{"compound": "4H-SiC", "space_group": "No. 186", "system": "defect pair of C-site N and the C vacancy, on the hexagonal site of C and the quasi-cubic site of C, net spin 1 μB at charge 0 and 0 μB at charge -1", "method": "HISS", "remark": "such values missed their lab check", "photoluminescence linewidth at 0 K for recombination of a conduction-band electron with the defect in charge state 0 [eV]": 0.43, "emission bandwidth at 0 K for hole capture by a center of charge -1 [eV]": 0.41}
{"compound": "alpha-quartz SiO2", "system": "F in an interstitial position, net spin 0 μB at charge +1 and 1 μB at charge 0, in a metastable form at charge 0", "method": "HSE06", "remark": "the same atoms are lower as another defect; a lower electronic state was found; such values missed their lab check", "photoluminescence linewidth at 0 K for recombination of a conduction-band electron with the defect in charge state +1 [eV]": 1.57}
{"compound": "GaAs", "system": "Ga-site Mo, net spin 1 μB at charge 0 and 0 μB at charge -1", "method": "r2SCAN", "remark": "the spin is unsure; one charge would lose its carrier to a band; such values missed their lab check", "emission bandwidth at 0 K for hole capture by a center of charge -1 [eV]": 0.09}
{"compound": "GaN", "system": "defect pair of Ga-site Cd and the Ga vacancy, net spin 2 μB at charge -2 and 1 μB at charge -3", "method": "HISS", "remark": "the pair isn't bound at some charges; such values missed their lab check", "photoluminescence linewidth at 0 K for recombination of a conduction-band electron with the defect in charge state -2 [eV]": 0.45, "emission bandwidth at 0 K for hole capture by a center of charge -3 [eV]": 0.43}
{"compound": "α-Al2O3", "system": "defect pair of Al-site Mg and the O vacancy, net spin 0 μB at charge +1 and 1 μB at charge 0", "method": "HSE06", "remark": "such values missed their lab check", "photoluminescence linewidth at 0 K for recombination of a conduction-band electron with the defect in charge state +1 [eV]": 0.76, "emission bandwidth at 0 K for hole capture by a center of charge 0 [eV]": 0.76}